the aqueous cleavage of the Ge-Si bond of Ge(SiH3)(OH)2-SiH3 (a cluster model of SiGe) by OH⁻, 3 further explicit waters, etchant at 1 mol/L, associative path
functional: ωB97M-V/SMD//B3LYP-D4
remark: this method missed its lab check
Gibbs energy of the product complex relative to the separated reactants (25 °C): -23.8 kJ/mol

Si–Sn bond cleavage in SiH3-SnH3 (a cluster model of SiGeSn) by HF2⁻ in aqueous solution, 3 added explicit waters, c(etchant) = 1 mol/L, along the associative path
functional: DLPNO-CCSD(T)/CBS//B3LYP-D4 plus ωB97M-V/SMD solvation
remark: this method missed its lab check
Gibbs energy of the product complex relative to the separated reactants (25 °C): -50.2 kJ/mol

the aqueous cleavage of the Si-O bond of Si(OH)3-OCH3 (a cluster model of deposited SiO2) by water, 3 further explicit waters, in pure water, associative path
functional: PBE0-D3(BJ)/SMD//B3LYP-D4
remark: this method missed its lab check
Gibbs energy of the product complex relative to the separated reactants (25 °C): 4.3 kJ/mol

cleavage by aqueous H3PO4 of the Zr–N bond in a Zr(OH)3-NH2 cluster modeling the oxidized surface of zirconium nitride, 3 additional explicit water molecules, 1 M etchant, pathway in which the metal first binds the incoming group
functional: ωB97M-V/SMD//B3LYP-D4
remark: this method missed its lab check; includes the metal's uptake of water; the metal may hold too few waters
Gibbs energy of the product complex relative to the separated reactants (25 °C): -163.1 kJ/mol